{"formula": "SbTaC2", "sg": "P63mc", "xc": "PET-OMat-S (machine-learned potential)", "remark": "without LO-TO splitting", "highest-frequency Γ mode without LO–TO splitting [1/cm]": 709}
{"formula": "AlN", "case": "2D slab", "xc": "rSCAN", "E_vac − E_CBM [eV]": 2.2}
{"formula": "HfSnSe2Te2", "case": "2D slab, keeping the HfTiSe2Te2 lattice", "xc": "LDA", "remark": "doubtful", "workfunction [eV]": 5.3}
{"formula": "TaNbN2", "sg": "Pmm2", "case": "under biaxial strain of -1% in the (010) plane", "xc": "PBE", "lattice parameter along the a axis [Å]": 2.862, "lattice parameter b [Å]": 2.974, "unit-cell edge length c [Å]": 5.069, "mass density [g/cc]": 11.62, "average nearest-neighbor distance [Å]": 2.214, "shortest Nb–neighbor distance in the first coordination shell [Å]": 2.233}